First-principles data

gas-phase reaction MgEt2 + H2O → MgEt(OH) + C2H6 by PBE0-D3(BJ) -> magnitude of the imaginary vibrational frequency at the first-order saddle point 728 cm-1, r‡(O···H), breaking 1.117 angstrom, r‡(Mg···C), breaking 2.226 angstrom, dTS(C-H), forming bond 1.600 angstrom, dTS(Mg-O), forming bond 1.990 angstrom
gas-phase reaction AlH2(EtCp) → AlH + EtCpH, EtCpH: 1-ethylcyclopentadiene by PBE0-D3(BJ) (remark: a bond opens before this saddle, over an unknown barrier) -> ν‡ (magnitude of the imaginary frequency) 497 cm-1, d(Al–H) at the transition state for the bond being cleaved 1.844 angstrom, d(Al–C) at the transition state for the bond being cleaved 2.63 angstrom, dTS(C-H), forming bond 1.313 angstrom
the gas-phase reaction SiMe(NMe2)3 + HF → SiF(NMe2)3 + CH4 by PBE0-D3(BJ) -> magnitude of the imaginary vibrational frequency at the first-order saddle point 879 cm-1, r‡(F···H), breaking 1.185 angstrom, r‡(Si···C), breaking 2.145 angstrom, dTS(C-H), forming bond 1.322 angstrom, dTS(Si-F), forming bond 2.072 angstrom
gas-phase reaction SnCl3(OMe) → SnHCl3 + HCHO by PBE0-D3(BJ) -> magnitude of the imaginary vibrational frequency at the first-order saddle point 696 cm-1, r‡(C···H), breaking 1.553 angstrom, r‡(Sn···O), breaking 2.237 angstrom, dTS(Sn-H), forming bond 1.850 angstrom
the gas-phase reaction WCl6 + H2 → WHCl5 + HCl by PBE0-D3(BJ) -> magnitude of the imaginary vibrational frequency at the first-order saddle point 92 cm-1, internuclear distance of the partially broken H-H bond in the activated complex 0.879 angstrom, r‡(W···Cl), breaking 2.572 angstrom, dTS(Cl-H), forming bond 1.753 angstrom, dTS(W-H), forming bond 1.859 angstrom
gas-phase reaction Bi(NMe2)3 → BiH(NMe2)2 + MeN=CH2 by PBE0-D3(BJ) -> magnitude of the imaginary vibrational frequency at the first-order saddle point 142 cm-1, r‡(C···H), breaking 1.295 angstrom, r‡(Bi···N), breaking 2.872 angstrom, dTS(Bi-H), forming bond 2.122 angstrom
gas-phase reaction Ir(MeCp)(cod) → IrH(cod) + cyclo[C(CH2)CHCHCHCH], cod: 1,5-cyclooctadiene by PBE0-D3(BJ) -> ν‡ (magnitude of the imaginary frequency) 1685 cm-1, d(C–H) at the transition state for the bond being cleaved 1.752 angstrom, d(Ir–C) at the transition state for the bond being cleaved 2.192 angstrom, dTS(Ir-H), forming bond 1.746 angstrom
gas-phase reaction TiHBr3 → TiBr2 + HBr by PBE0-D3(BJ) -> magnitude of the imaginary vibrational frequency at the first-order saddle point 492 cm-1, r‡(Ti···H), breaking 2.555 angstrom, r‡(Ti···Br), breaking 2.651 angstrom, dTS(Br-H), forming bond 1.452 angstrom
gas-phase reaction AlH2Ph → AlH + C6H6 by PBE0-D3(BJ) -> magnitude of the imaginary vibrational frequency at the first-order saddle point 1236 cm-1, r‡(Al···H), breaking 1.611 angstrom, r‡(Al···C), breaking 2.110 angstrom, dTS(C-H), forming bond 1.624 angstrom
gas-phase reaction Sn(OMe)2 → SnH(OMe) + HCHO by PBE0-D3(BJ) -> magnitude of the imaginary vibrational frequency at the first-order saddle point 171 cm-1, r‡(C···H), breaking 2.569 angstrom, r‡(Sn···O), breaking 2.493 angstrom, dTS(Sn-H), forming bond 1.819 angstrom
gas-phase reaction TiCl3(OMe) → TiHCl3 + HCHO by PBE0-D3(BJ) -> magnitude of the imaginary vibrational frequency at the first-order saddle point 320 cm-1, r‡(C···H), breaking 2.241 angstrom, r‡(Ti···O), breaking 2.200 angstrom, dTS(Ti-H), forming bond 1.697 angstrom
gas-phase reaction Al(OtBu)3 + NH3 → Al(NH2)(OtBu)2 + tBuOH by PBE0-D3(BJ) -> magnitude of the imaginary vibrational frequency at the first-order saddle point 992 cm-1, r‡(N···H), breaking 1.410 angstrom, r‡(Al···O), breaking 1.869 angstrom, dTS(O-H), forming bond 1.145 angstrom, dTS(Al-N), forming bond 1.901 angstrom
gas-phase reaction Ga(NEtMe)3 + H2S → Ga(NEtMe)2(SH) + HNEtMe by PBE0-D3(BJ) -> magnitude of the imaginary vibrational frequency at the first-order saddle point 285 cm-1, r‡(S···H), breaking 1.463 angstrom, r‡(Ga···N), breaking 1.909 angstrom, dTS(N-H), forming bond 1.619 angstrom, dTS(Ga-S), forming bond 2.796 angstrom
gas-phase reaction VF4 + H2O → VF3(OH) + HF by PBE0-D3(BJ) -> magnitude of the imaginary vibrational frequency at the first-order saddle point 806 cm-1, r‡(O···H), breaking 1.167 angstrom, r‡(V···F), breaking 2.028 angstrom, dTS(F-H), forming bond 1.188 angstrom, dTS(V-O), forming bond 1.900 angstrom
gas-phase reaction Ta(NEt2)5 + NH3 → Ta(NH2)(NEt2)4 + HNEt2 by PBE0-D3(BJ) -> magnitude of the imaginary vibrational frequency at the first-order saddle point 1287 cm-1, r‡(N···H), breaking 1.252 angstrom, r‡(Ta···N), breaking 2.345 angstrom, dTS(N-H), forming bond 1.344 angstrom, dTS(Ta-N), forming bond 2.263 angstrom
gas-phase reaction ZnH(SiH3) → Zn + SiH4 by PBE0-D3(BJ) -> magnitude of the imaginary vibrational frequency at the first-order saddle point 931 cm-1, r‡(Zn···H), breaking 1.728 angstrom, r‡(Zn···Si), breaking 2.407 angstrom, dTS(Si-H), forming bond 2.111 angstrom